Simulation summary

Ca replacing Ga at the 180° (10-10) DW in wurtzite-phase GaN, the zigzag inversion boundary IDB*, charge -1, one defect per 99 Å² of wall by r2SCAN+rVV10 (remark: not checked against measurements; uncorrected for its images' field, which can attract the wall) => defect–wall interaction energy, with attraction counted as positive 0.210 eV, absolute energy difference between the two domains 0.000 eV
β-silicon nitride, substitutional Al on the Si site complexed with substitutional C on the Si site, charge 0, spin 1/2, about C1 symmetry, nucleus: N with 2 Si at 1.72 Å, with the most spin by HSE06 => ¹⁴N Fermi contact hyperfine constant 25.0 MHz, ¹⁴N dipolar HFCC A_dip (A∥ = A_iso + 2A_dip) 36.2 MHz, ¹⁴N nuclear quadrupole coupling constant 4.90 MHz, electric field gradient asymmetry parameter 0.67, local spin population from Voronoi analysis 0.751 electrons, s-projected spin magnetization within the atom's PAW sphere 0.018 electrons
hydroxylated monoclinic HfO2(-111) surface (2.3 terminal OH/nm², 2.3 bridging OH/nm²), N atom (in C9H24HfN3O3; bonded to 2 C and Hf) of the adsorbed product of the step O-Hf(NEtMe)3* + O3 → O-Hf(NEtMe)2(NMeCHMe-OOOH)* (earlier: Hf(NEtMe)4 binds at O-H and loses NEtMe as HNEtMe), coverage 0.76 per nm² by HSE06 ΔSCF on r2SCAN+rVV10 geometries (remark: its lab check passed, but had no case like this; the product may have lower forms) => N 1s XPS peak position on a binding-energy scale zeroed at the adsorbate-free surface's vacuum level and calibrated with one measured line 402.73 eV
copper [No. 225], (111) cleavage through a layer of substitutional Ag on Cu sites, 4.52 Ag per nm² or 1 per 4 primitive cells of the plane, neutral cell, cut between atomic planes 2.06 Å apart by PBEsol on rescaled r2SCAN geometries (remark: the same calculation in r2SCAN missed its lab check) => segregation energy per Ag atom from the bulk to the relaxed fracture surface (negative for an embrittler) -0.51 eV, relaxed (W_sep − W_sep,pure)/W_sep,pure -11.3 %